Simulation summary

When trigonal Li3Zn5Al3 (space group P3m1) is calculated with r²SCAN, the shear modulus is 13 GPa and the Young's modulus is 35 GPa.
We ran r²SCAN+U on orthorhombic Fe3Ge2O8 (space group Cmce) and found that its K_0 is 160 GPa.
We ran r²SCAN+rVV10 on cubic Sc3PS3 (space group Pm-3m) and found that its shear modulus is 64 GPa and its Young's modulus is 158 GPa.
When hexagonal Ba3HfTa2S9 (space group P63/mmc) is calculated with r²SCAN, the mass density is 5.71 g cm⁻³, the E_compound − E_competing phases is 31 meV per atom and the cohesive energy E_c is 5.53 eV atom⁻¹.
When tetragonal ZnB2Se4 (space group I-42m) is calculated with r²SCAN+rVV10, the K_0 is 76 GPa.
When SnBr2 (Pnma) is measured, the band gap is 3.4 eV. We ran r²SCAN on trigonal tin dibromide (space group P-3m1) and found that its calculated energy gap is 2.22 eV.
When orthorhombic Ba5Pd4S2 (space group Immm) is calculated with PBEsol, the V/N is 29.2 A^3/atom.
When monoclinic Li3SmAt6 (space group C2/m) is calculated with r²SCAN+rVV10, the mass density is 6.49 g cm⁻³ and the E_compound − E_competing phases is 21 meV per atom.
We ran r²SCAN on KHg2AlTe4 (space group I222) and found that its a-axis lattice thermal conductivity at 300 K (r2SCAN, phonon BTE) is 0.23 W/m-K, its κ_ph(300 K) parallel to b from the Peierls–Boltzmann equation at the r²SCAN level is 0.64 W/m-K, its lattice thermal conductivity along the c axis at 300 K (BTE, r2SCAN) is 0.19 W/m-K, its Λ_50 at 300 K (phonon BTE, r2SCAN) is 8.8 nm, its isotopically pure average lattice thermal conductivity at 300 K (r2SCAN, BTE) is 0.35 W/m-K and its four-phonon scattering rate of heat-carrying phonons normalized to their total rate at 300 K (Boltzmann equation, r2SCAN functional) is 27.0 %.
When the (01-12) surface plane of trigonal ScHfNb4 (space group P-3m1) is calculated with PBEsol, the work function is 4.28 eV.
We ran r²SCAN on ZnSc2S4 thiospinel and found that its mass density is 3.26 g cm⁻³, its E_compound − E_competing phases is 3 meV per atom and its cohesive energy E_c is 4.90 eV atom⁻¹.
When orthorhombic BaIn2Te4 (space group Cccm) (temperature: 300) is calculated with r²SCAN+rVV10, the phonon thermal conductivity κ_ph in the direction where it is highest, from the Boltzmann equation with r2SCAN at 300 K is 2.00 W/m-K, the isotopically pure average lattice thermal conductivity at 300 K (r2SCAN, BTE) is 1.47 W/m-K, the four-phonon scattering rate of heat-carrying phonons normalized to their total rate at 300 K (Boltzmann equation, r2SCAN functional) is 9.0 %, the Λ_50 at 300 K (phonon BTE, r2SCAN) is 29.3 nm, the a-axis lattice thermal conductivity at 300 K (r2SCAN, phonon BTE) is 2.00 W/m-K and the κ_ph(300 K) parallel to b from the Peierls–Boltzmann equation at the r²SCAN level is 1.23 W/m-K.
When orthorhombic aluminum orthovanadate (space group Cmcm) is calculated with r²SCAN, the mass density is 3.65 g cm⁻³, the E_compound − E_competing phases is 21 meV per atom and the cohesive energy E_c is 6.11 eV atom⁻¹.
When RaSrCu4O8 (space group Cmmm) is calculated with HSE06, the formation energy from the elements is -1.20 eV atom⁻¹.
We ran r²SCAN on YRhGe (space group Pnma) and found that its V/N is 18.7 A^3/atom.
When Ta2IrC (space group R-3m) is calculated with r²SCAN, intrinsic part, bands filled at 300 K, the unconventional spin Hall conductivity (r²SCAN, spin polarisation along the spin flow) is 43 ħ/e S/cm and the spin Hall conductivity (r2SCAN) is -43 ħ/e S/cm.
When Ge5Se2 (space group Cmmm) is calculated with r²SCAN+rVV10, the V/N is 25.8 A^3/atom.
When cubic Zr3CdO (space group Pm-3m) is calculated with r²SCAN, the mass density is 7.41 g cm⁻³, the E_compound − E_competing phases is 85 meV per atom and the density of states at the Fermi energy is 0.98 per eV per atom.
When InSnS2 (space group R-3m) is calculated with PBEsol, the K_0 is 63 GPa.
When PbVO3 (space group Pnma) is calculated with r²SCAN+DMFT at 600 K with no U on the anions, paramagnetic, at long wavelengths, the long-wavelength refractive index from DMFT is 2.39.
We ran r²SCAN+rVV10 on orthorhombic NiPtS2 (space group Pmna) and found that its V/N is 16.9 A^3/atom.
We ran r²SCAN+rVV10 on cubic AuBiSb (space group P213) and found that its shear modulus is 23.7 GPa and its Young's modulus is 64.8 GPa.
We ran r²SCAN+U fit to orders, Monte Carlo on rhombohedral NiPtO3 (space group R3c) (transition: Néel) and found that its T_N from exchange constants fitted to spin-configuration energies is 58 K.
We ran r²SCAN on monoclinic lead metatantalate (space group C2/c) and found that its net magnetic moment μ is 0.00 μ_B/atom.